1. V_O–H complex near the a-SiO2/a-InGaZnO4 interface, at a depth of 6.3 Å in amorphous InGaZnO4 from interface 2: TASK (remark: one site in one model; shallow levels aren't counted; the passivant doesn't stay bonded at the defect) stable charge state at the VBM of amorphous InGaZnO4 3 e, stable charge state at the CBM of amorphous InGaZnO4 1 e